First-principles data

ordered NaSn0.5Ge0.5I1.5Br1.5 (#146) was studied in r2SCAN+rVV10, where its max. k_t² equals 26.3 %, its largest d33 over all crystal orientations equals 83.9 pC/N, its maximum longitudinal piezoelectric constant e33 equals 1.21 C m⁻², its maximum e31,f equals 0.53 C m⁻², its largest g33 over all crystal orientations equals 296.0 mV m/N and its max. harvester FoM e31,f²/ε equals 1.1 GPa.

Within DFT (r2SCAN), LiAl2TaN4 (Pmn21) is found to have a max. k_t² of 8.8 %, a largest d33 over all crystal orientations of 9.4 pC/N, a maximum longitudinal piezoelectric constant e33 of 1.37 C m⁻², a maximum e31,f of 0.96 C m⁻², a largest g33 over all crystal orientations of 86.0 mV m/N and a max. harvester FoM e31,f²/ε of 8.8 GPa.

Within DFT (r2SCAN), CaMg2WN4 (Pmn21) is found to have a max. k_t² of 9.2 %, a largest d33 over all crystal orientations of 14.9 pC/N, a maximum longitudinal piezoelectric constant e33 of 1.18 C m⁻², a maximum e31,f of 1.35 C m⁻², a largest g33 over all crystal orientations of 127.1 mV m/N and a max. harvester FoM e31,f²/ε of 17.6 GPa.